[a collision-limit estimate on PBE0-D3(BJ) with Lindemann falloff] the gas-phase reaction Al(CH3)BrCl → AlBrCl + CH3 (remark: not checked against measurements): log10 of an upper bound on the rate constant in s⁻¹ (300 °C, in 100 Pa of N2) = -12.9
[transition-state theory on r2SCAN-D4//PBE0-D3(BJ) with Lindemann falloff] gas-phase reaction Mo(acac)3 → Mo(acac)2(CH3) + CH3C(O)CHCO, acac: acetylacetonate (remark: the same calculation in ωB97M-V missed its lab check on main-group rates; the saddle lies below the separated products; a bond opens before this saddle, over an unknown barrier): log10 of an upper bound on the rate constant in s⁻¹ (300 °C, in 100 Pa of N2) = -7.9
[a collision-limit estimate on PBE0-D3(BJ) with Lindemann falloff] gas-phase reaction Al(N(CH3)2)2Cp → Al(N(CH3)2)(CH3N)Cp + CH3 (remark: not checked against measurements): log10 of an upper bound on the rate constant in s⁻¹ (300 °C, in 100 Pa of N2) = -11.0
[a collision-limit estimate on ωB97M-V//PBE0-D3(BJ) with Lindemann falloff] gas-phase reaction Al(EtCp)(CH3)2 → Al(cyclo[C(CH2)CHCHCHCH])(CH3)2 + CH3 (remark: not checked against measurements): log10 of an upper bound on the rate constant in s⁻¹ (300 °C, in 100 Pa of N2) = -10.2
[transition-state theory on ωB97M-V//PBE0-D3(BJ) with Lindemann falloff] the gas-phase reaction AlH2(iPr-amd) → AlH2(CH3) + CH3CH(CH3)NC(CH3)NCHCH3, iPr-amd: N,N'-diisopropylacetamidinate (remark: this method missed its lab check on main-group rates; the saddle lies below the separated products; a bond opens before this saddle, over an unknown barrier): log10 of an upper bound on the rate constant in s⁻¹ (300 °C, in 100 Pa of N2) = -8.0
[a collision-limit estimate on r2SCAN-D4//PBE0-D3(BJ) with Lindemann falloff] gas-phase reaction MoHCp(CO)3 → MoCp(CO)3 + H (remark: not checked against measurements): log10 of an upper bound on the rate constant in s⁻¹ (300 °C, in 100 Pa of N2) = -8.9
[a collision-limit estimate on PBE0-D3(BJ) with Lindemann falloff] gas-phase reaction Al(C2H5)2(CH3O) → Al(C2H5)(CH3O)(CH2) + CH3 (remark: not checked against measurements): log10 of an upper bound on the rate constant in s⁻¹ (300 °C, in 100 Pa of N2) = -12.0
[a collision-limit estimate on ωB97M-V//PBE0-D3(BJ) with Lindemann falloff] gas-phase reaction SiCl3OCH(CH3)2 → SiCl3OCHCH3 + CH3 (remark: not checked against measurements): log10 of an upper bound on the rate constant in s⁻¹ (300 °C, in 100 Pa of N2) = -14.2